Q: What does r²SCAN+rVV10 give for cubic rocksalt (B1) Al₀.₇₅Sc₀.₂₅N with calcium and titanium substituting 8.33% and 8.33% of the cations, respectively (stress-free, one quasi-random Al28Sc12Ti4Ca4N48 cell) (remark: not checked against measurements)?
A: The unit-cell dimension a is 4.269 angstrom.

Task: estimate the DFT-r2SCAN result for Sr-doped zinc-blende Zn₀.₆₇Mg₀.₃₃O (4.17% of cations replaced) (stress-free, one quasi-random Zn30Mg16Sr2O48 cell) (remark: not checked against measurements).
Answer: unit-cell dimension a 4.590 angstrom

Q: What does DFT-PBEsol give for cubic rocksalt (B1) AlN with beryllium and germanium substituting 4.17% and 4.17% of the cations, respectively (stress-free, one quasi-random Al44Be2Ge2N48 cell) (remark: not checked against measurements)?
A: The unit-cell dimension a is 4.045 angstrom.

Task: estimate the DFT-PBEsol result for layered hexagonal AlN co-doped with 8.33 cat% Zn and 8.33 cat% Hf, held flat (clamped to the wurtzite phase's (0001) plane at -3% biaxial strain, one quasi-random Al40Zn4Hf4N48 cell) (remark: not checked against measurements).
Answer: unit-cell dimension a 3.074 angstrom and c-axis lattice parameter 4.739 angstrom